a-SiO₂ (4.1 Si-CH₃/nm²), reaction Ru(tmm)(CO)3 → RuC7H6O3(CH3)* (in which the surface's Si-C bond parts, with what it took from the surface in brackets; Ru(tmm)(CO)3 = tricarbonyl(trimethylenemethane)ruthenium), cell footprint 1.45 nm² by optB88-vdW//r2SCAN+rVV10 (remark: not checked against measurements; may include the release of crowding strain; one patch of a glass that a learned potential made; the slab may have a lower form) => ΔE, separated reactants → adsorbed products -0.08 eV
Si(001)-(2×1):Cl surface, apart from the reacting sites, reaction H* + H* → H2(g) (recombinative desorption) at the two atoms of one dimer (Ge-H and Ge-H), cell cross-section 2.36 nm² parallel to the surface by RPBE//r2SCAN+rVV10 (remark: not checked against measurements) => E_rxn to fully separated products 1.02 eV, reaction energy to the adsorbed products, before desorption 1.06 eV, energy required to desorb the gaseous product -0.03 eV
the reaction Ru(tmm)* → Ru(CH2C(CH)CH2)* + H* on Ru(0001) precovered with 11.8 O per nm², 1.02 nm² cell, tmm: trimethylenemethane by r2SCAN+rVV10//rev-vdW-DF2 (remark: this method puts whole depositions too far uphill) => reaction energy with each species adsorbed separately 0.93 eV
bare Cu(111), reaction RuO4 → RuO3* + O* at a full inhibitor layer of 2,2,6,6-tetramethyl-3,5-heptanedione (enol) (bound by Hthd → C11H19O2* + ½ H2; 1.3 per nm²), 1.48 nm² cell by rev-vdW-DF2//r2SCAN+rVV10 (remark: not checked against measurements; the inhibitors move aside, over an unknown barrier) => ΔE, separated reactants → adsorbed products -2.42 eV
amorphous HfO2 with 6.7 OH per nm², reaction O-H* + HfI4 → O-HfI3* + HI at a full inhibitor layer of bis(dimethylamino)dimethylsilane (bound by SiMe2(NMe2)2 + H* → SiC4H12N* + C2H7N; 1.7 per nm²), less one molecule per cell,, 1.19 nm² cell by rev-vdW-DF2//r2SCAN+rVV10 (remark: not checked against measurements; one patch of a glass that a learned potential made; other bonds change too) => ΔE, separated reactants → adsorbed products -1.80 eV, energy of the separated products relative to the separated reactants -1.29 eV
amorphous porous organosilicate (SiCOH) with a 2:3 molar ratio of methyl groups to silicon (Si₂₇C₁₈O₄₅H₅₄ structural model), reaction Si-O + H2O → Si-OH + H-O of one molecule with one Si-O bond, r(Si–O) = 1.63 Å, θ(Si–O–Si) = 160°, one bond selected for low E_product, attacked Si CN = 3 (O) + 1 (C), leaving O CN = 2 (Si) by r2SCAN+rVV10 (remark: this method missed its lab check on reaction energies; the glass is a bond-switching model) => product-state energy with the free molecule plus empty glass as the zero of energy (negative = more stable) -0.37 eV
amorphous Si₃N₄ film surface with NH₂ and NH site densities of 4.3 and 4.3 nm⁻², respectively, reaction N-H* + SiH(NMe2)3 → N-SiH(NMe2)2* + HNMe2 (SiH(NMe2)3 = tris(dimethylamino)silane), cell footprint 1.16 nm² by HSE06-D3(BJ)//r2SCAN+rVV10 (remark: not checked against measurements; its edge-sharing tetrahedra may be unusually reactive; one patch of a glass that a learned potential made; the slab has a lower form) => ΔE, separated reactants → adsorbed products -1.06 eV, energy of the separated products relative to the separated reactants -0.90 eV, energy of desorption of the volatile product 0.16 eV
loss of one Cl atom from adsorbed SiCl₂ to the Ir(111) surface, leaving SiCl* and Cl* by optB88-vdW//rev-vdW-DF2 (remark: not checked against measurements) => reaction energy with each species adsorbed separately -0.19 eV